## FeCoNi5Pt (#71)
MACE-MPA-0 (machine-learned potential) results
bulk modulus: 219 GPa

## Ti3NbS8 (#164)
GFN1-xTB (tight binding) results
remark: doubtful: it relaxed to a cell whose proportions differ from the given one's by over 8%
bulk modulus: 44 GPa